[DFT (r2SCAN)] Mg2Fe3Si3N8 (P-4): B0 = 189 GPa
[DFT (r2SCAN)] WRe (P4/nmm): B0 = 339 GPa
[r²SCAN+rVV10] Ti(NH3)2(CH4)F4·H2O (P1): B0 = 11 GPa
[DFT (r2SCAN)] PaSn4 (I4/m): B0 = 67 GPa
[r²SCAN+rVV10] Li2MgSe2 (R3m): B0 = 42 GPa
[DFT (r2SCAN)] CdAu2SnS4 (C2/m): B0 = 62 GPa
[DFT (r2SCAN)] CoAl5(BO3)6 (P-3): B0 = 229 GPa
[r²SCAN+rVV10] SrMn2OTe2 (Pmmn): B0 = 42 GPa
[DFT (r2SCAN)] Lu3HfPt4Sn4 (I-42m): B0 = 119 GPa
[r²SCAN+U] BaSr3Mn4O12 (Im-3m): B0 = 184 GPa
[DFT (r2SCAN)] Mg4Ag3 (I4/mmm): B0 = 63 GPa
[DFT (r2SCAN)] YAgO2 (P6_3/mmc): B0 = 116 GPa